## O vacancy with added Cl near the amorphous HfO2/amorphous InGa3Zn2O8 interface, 0.7 angstroms inside the InGa3Zn2O8 (amorphous) from interface 1
HISS results
remark: one site in one model; a nearby site is lower; a lower state of another sort isn't counted; a lower structure may be missing; not checked against measurements
binding energy (positive if bound) relative to a free Cl atom (Fermi level at the VBM of amorphous InGa3Zn2O8): -0.51 eV
binding energy (positive if bound) relative to a free Cl atom (Fermi level at mid-gap of amorphous InGa3Zn2O8): 1.39 eV

## 3C-SiC in F-43m, Ni on C's site, charge +2, Ni relaxed off the site, like an interstitial beside a vacancy, no free-carrier scattering, 1e20 defects/cm³
PBEsol (partly with r²SCAN force constants) + T-matrix and Boltzmann transport results
remark: the same calculation in r2SCAN missed its lab check on dopants that give free carriers; the defect's scattering is probably a little low; from a small supercell, whose images affect the defect strongly
mean phonon-defect scattering rate from the force-constant change alone (2 THz): 0.71 ns⁻¹
mean phonon-defect scattering rate from the force-constant change alone (3 THz): 6.1 ns⁻¹
mean phonon-defect scattering rate from the force-constant change alone (4 THz): 67 ns⁻¹
mean phonon-defect scattering rate from the force-constant change alone (6 THz): 110 ns⁻¹
mean phonon-defect scattering rate from the force-constant change alone (8 THz): 140 ns⁻¹
mean phonon-defect scattering rate from the force-constant change alone (12 THz): 130 ns⁻¹

## SiH3I adsorbate on the silicon-terminated (111) face of C54-structured TiSi2 already covered by 15.4 additional silicon atoms per square nanometer, slab cell with a surface area of 1.36 nm²
optB88-vdW//rev-vdW-DF2 results
remark: the same calculation in rev-vdW-DF2 missed its lab check on clean surfaces; the layer is metastable
adsorption energy (negative if bound): -0.58 eV

## clean Ir(111), Si atom (in ClSi; bonded to Cl, and to 3 Ir of the surface) of reacted SiH3Cl (split into ClSi (on Ir) and 3 × H (on Ir)), adsorbed at an areal density of 0.98/nm²
r²SCAN on r²SCAN+rVV10 geometries results
remark: other products may be lower
Bader charge of Si (ground state): 2.06 e
Bader charge of Si (with the core hole, counting its charge): 0.84 e
adsorbate's gain of Bader electrons with the core hole (which overstates the charge transfer): 1.98